Simulation summary

Crystal, Space group, Case, Theory, Remark, Result
TiSi2O6, C2, at 7.5 GPa, SevenNet-0 (machine-learned potential), -, V/N 12.3 Å^3/atom
O₆Sr₄Zr, R3̄c, -, PBE, -, theoretical min. direct gap 3.681 eV
HfO₆Sr₂Ti, Amm2, (001) in-plane biaxial strain of +1.5%, vdW-DF-cx, doubtful, mh* (harmonic average over directions) 1.354 m_0
C₂Ge₅Si₅Sn₂, R3m, -2% axial strain in the [0001] direction, PBE, -, "near-Fermi-level density of states (DOS, window half-width ≈ 0.4 eV) 0.114 states/eV per atom; total energy per atom referenced to zero strain 4.514 meV atom⁻¹; uniaxial tensile stress (negative in compression) -3.485 GPa"
Mo₂Nb₂W, R3̄m, (0001) in-plane biaxial strain of -2%, PET-OMAD-S (machine-learned potential), -, V/N 16.0 Å^3/atom
Al₂Ga, I4/mmm, -, AM05, "doubtful: the k-mesh, or the interpolation on it, may be too coarse", "near-Fermi-level density of states (DOS, window half-width ≈ 0.2 eV) 0.348 states/eV per atom; avg. Fermi velocity vF 13.25 10⁵ m/s"
CsI₆RbSn, F4̄3m, -, PET-OMAD-S+D3(BJ) (machine-learned potential), -, modulus of rigidity (Hill average) 9.22 GPa; Hill-averaged Young's modulus 23.45 GPa; C11 24.48 GPa; C12 13.38 GPa; C44 12.95 GPa; polycrystalline Poisson's ratio ν (Hill average) 0.271
LaYB6C6, R3m, -1% biaxial strain in the (0001) plane, PBEsol, -, V/N 9.6 Å^3/atom
MoO₁₂Re₃, Im3̄m, -, revPBE, doubtful: it includes the strain energy of another functional's geometry, E_f -1.56 eV atom⁻¹
C₂Ge₂Si₃Sn, Pmm2, (001) in-plane biaxial strain of +0.8%, GFN1-xTB (tight binding), -, V/N 17.1 Å^3/atom
HfMoS₆Ti, -, 2D slab, PBEsol, -, "near-Fermi-level density of states (DOS, window half-width ≈ 0.2 eV) 0.570 states/eV per atom; spin polarization around the Fermi energy 11.37 %; largest atomic spin magnetic moment 0.615 μ_B"
AlGaP₂, Cm, Cm atomic arrangement with 50% mixed pairs, r2SCAN, -, energy difference ΔE with respect to the Cm arrangement having 44% dissimilar-atom pairs 0.313 meV atom⁻¹
MoN₂Ta, Imm2, +2.4% axial strain in the [010] direction, PBEsol, -, V/N 10.3 Å^3/atom
Mo2Co2Ni, I4/mmm, +2.25% biaxial strain in the (110) plane, PBEsol, -, V/N 12.5 Å^3/atom
MgO₂Sn, P2₁/m, -, HSE06@PBE, -, theoretical min. direct gap 3.204 eV
Li₂O₆TiW, R3, -, PW91, -, E_f -2.56 eV atom⁻¹